Relaxed structures from a DFT study of the aqueous cleavage of the B-O bond of B(OH)F-OSi(OH)3 (a cluster model of borosilicate glass) by HO2⁻ (keeping its O-O bond); 3 further explicit waters

They can include metastable forms and fragments. Learned potentials proposed many of the starting structures.

The reactants' complex (1 B, 1 F, 11 H, 10 O and 1 Si atoms, charge -1, singlet), relaxed in B3LYP-D4 in a continuum of water:
24
pbc="F F F"
O 0.563 -0.86 0.167
Si 1.045 0.219 1.23
O 2.073 -0.481 2.314
O 1.78 1.51 0.516
O -0.17 0.861 2.155
B -1.436 1.331 2.194
O -2.425 1.151 1.296
F -1.766 2.074 3.288
O 1.698 -0.523 -2.164
O 1.665 0.922 -2.191
O 0.079 -3.383 0.917
O -0.899 1.32 -2.812
O -1.775 -0.327 -0.823
H 0.726 1.115 -2.486
H 2.376 0.047 3.066
H 1.815 1.447 -0.467
H 1.276 -0.728 -1.265
H -1.314 0.693 -2.167
H 0.292 -2.445 0.652
H -2.209 0.589 0.501
H -1.138 0.979 -3.688
H -2.307 -1.123 -0.967
H 0.925 -3.755 1.203
H -0.875 -0.634 -0.472

The products' complex (1 B, 1 F, 11 H, 10 O and 1 Si atoms, charge -1, singlet), relaxed in B3LYP-D4 in a continuum of water:
24
pbc="F F F"
O 1.273 -2.454 -1.148
Si 1.006 -1.041 -0.399
O -0.225 -1.148 0.717
O 2.403 -0.642 0.341
O 0.498 0.102 -1.445
B 0.688 2.318 1.356
O 2.077 1.894 1.163
F 0.63 3.641 1.903
O 0.116 2.352 -0.04
O -1.279 2.738 -0.028
O -0.866 -3.732 -2.166
O -0.022 1.442 2.246
O -2.529 0.328 0.219
H 0.492 -2.931 -1.535
H -0.169 -1.819 1.415
H 0.317 0.987 -1.022
H 2.557 2.494 0.573
H 2.4 0.289 0.697
H -1.778 -0.282 0.39
H -1.189 -3.298 -2.972
H -1.618 -3.694 -1.552
H -0.139 0.556 1.865
H -1.748 1.863 0.052
H -2.896 0.038 -0.63

An intermediate (1 B, 1 F, 11 H, 10 O and 1 Si atoms, charge -1, singlet), relaxed in B3LYP-D4 in a continuum of water:
24
pbc="F F F"
O 1.728 -0.395 -1.125
Si 1.723 0.261 0.387
O 1.049 1.751 0.343
O 3.273 0.387 0.918
O 1.002 -0.739 1.423
B -0.23 -1.495 1.474
O -1.279 -0.718 2.117
F 0.017 -2.714 2.187
O -0.767 -1.835 0.115
O 0.182 -2.62 -0.65
O 0.213 0.77 -2.974
O -1.587 1.685 0.948
O -1.904 0.172 -1.399
H 1.229 0.086 -1.846
H 0.083 1.824 0.556
H 0.806 -1.922 -0.972
H -2.094 -1.231 2.219
H -1.574 0.841 1.476
H 3.896 0.895 0.379
H 0.33 1.732 -3.018
H -2.001 2.357 1.509
H -1.962 0.866 -0.711
H -0.623 0.631 -2.452
H -1.511 -0.588 -0.904

An intermediate (1 B, 1 F, 11 H, 10 O and 1 Si atoms, charge -1, singlet), relaxed in B3LYP-D4 in a continuum of water:
24
pbc="F F F"
O 0.929 0.617 2.01
Si -0.399 -0.176 1.476
O -0.799 -1.143 2.743
O -1.56 0.685 0.841
O 0.226 -1.229 0.256
B -0.567 -2.356 -0.477
O -0.149 -2.412 -1.833
F -0.27 -3.56 0.188
O -1.99 -2.11 -0.229
O -2.425 -0.951 -0.987
O 2.304 -0.334 -0.934
O 1.83 2.199 -0.062
O -0.744 2.684 -0.7
H 1.338 1.258 1.383
H -1.679 -1.546 2.729
H -1.12 3.508 -0.356
H -0.512 -1.671 -2.341
H 2.413 2.97 -0.01
H 2.25 0.638 -0.758
H 2.213 -0.432 -1.895
H 0.938 2.528 -0.359
H 1.071 -0.916 -0.244
H -2.193 -0.208 -0.335
H -1.105 1.958 -0.106

A reactant or product on its own (1 B, 1 F, 2 H and 3 O atoms, singlet), relaxed in B3LYP-D4 in a continuum of water:
7
pbc="F F F"
O 0.155 -1.467 -0.316
O -0.54 -0.633 0.629
B -0.139 0.685 0.515
O 0.729 1.185 -0.378
F -0.71 1.498 1.415
H -0.578 -1.783 -0.878
H 1.083 0.515 -0.987
